First-principles data

monoclinic ZrO2 (P21/c), interstitial C, charge +1, spin 1/2, about C1 symmetry, nucleus: Zr with 7 O at 2.04 to 2.26 Å, 3.02 Å from the atom with the most spin by r2SCAN on HSE06 geometries (remark: this charge is never the stable one; the isotropic part lacks core polarization; in a test radical the isotropic part was over 25% off the all-electron value) -> b(⁹¹Zr) (axial hf coupling, A∥ = a + 2b) -2.36 MHz
HfZrO4 (Pc), N on O's site next to a vacancy of O, polar orthorhombic phase, Hf and Zr in alternate (001) planes, charge 0, spin 1/2, on the O site with 1 Hf and 2 Zr at a mean 2.11 Å and the O site with 2 Hf and 2 Zr at a mean 2.19 Å, about C1 symmetry, nucleus: Zr with 5 O at 2.04 to 2.26 Å and 1 N at 2.07 Å, 3.93 Å from the atom with the most spin by DD-PBE0 on HSE06 geometries (remark: the isotropic part lacks core polarization) -> b(⁹¹Zr) (axial hf coupling, A∥ = a + 2b) -6.59 MHz
ZrSiO4 (I41/amd), N on O's site, charge 0, spin 1/2, about Cs symmetry, nucleus: Zr with 7 O at 2.12 to 2.30 Å and 1 N at 2.19 Å, 2.19 Å from the atom with the most spin by DD-PBE0 on HSE06 geometries (remark: the isotropic part lacks core polarization) -> b(⁹¹Zr) (axial hf coupling, A∥ = a + 2b) -1.03 MHz